crystal; space group; functional; result
VTaCs₂N₄(110) surface; No. 216; r2SCAN; valence band maximum below the vacuum level 2.76 eV
K2Zn7Sn2As8; P42/nmc; r2SCAN+rVV10; "weighted surface energy γ̄ (Wulff shape) 0.39 J m-2; area fraction of the dominant facet family in the Wulff shape 63 %; Wulff shape flatness 3.52; elongation of the equilibrium morphology 1; sphericity of the Wulff shape 0.70; formation energy at a particle size of 5 nm -0.226 eV per atom"